DFT results

When SnGeSi<sub>2</sub>O<sub>8</sub> [C2] is calculated with DFT (PBE), the electron effective mass is 0.63 electron masses.

We ran r2SCAN+rVV10 on GaAlCl<sub>6</sub> [C2] (remark: doubtful) and found that its electron effective mass is 2.28 electron masses.

We ran optB88-vdW on Ca<sub>3</sub>Zn<sub>6</sub>As<sub>3</sub>BiP<sub>2</sub> [P31m] and found that its electron effective mass is 0.13 electron masses.

When BaSrSnTiO6 [Pmm2] is calculated with LAK, the electron effective mass is 0.62 electron masses.

When HfSiTe<sub>4</sub> [Cmc2<sub>1</sub>] is calculated with mBJ (remark: doubtful), the electron effective mass is 0.36 electron masses.

We ran DFT (PBEsol) on GeSnSiN<sub>4</sub> [Pm] and found that its electron effective mass is 0.28 electron masses.

We ran DFT (PBEsol) on SrBa<sub>2</sub>Cl<sub>6</sub> [P-62m] and found that its electron effective mass is 0.57 electron masses.

We ran DFT (PBEsol) on SiGe<sub>5</sub>N<sub>8</sub> [R-3m] and found that its electron effective mass is 0.41 electron masses.

We ran PBE+D3(BJ) on HfTiCl8 [P2] (remark: doubtful) and found that its electron effective mass is 4.78 electron masses.

We ran DFT (PBEsol) on Zn<sub>2</sub>CdMgO<sub>4</sub> [Amm2] and found that its electron effective mass is 0.18 electron masses.

When Al<sub>4</sub>PSb<sub>2</sub>As [Cm] is calculated with DFT (LDA), the electron effective mass is 0.36 electron masses.

When MgNa<sub>4</sub>Te<sub>2</sub>Br<sub>2</sub> [I4/mmm] is calculated with DFT (PBE), the electron effective mass is 0.32 electron masses.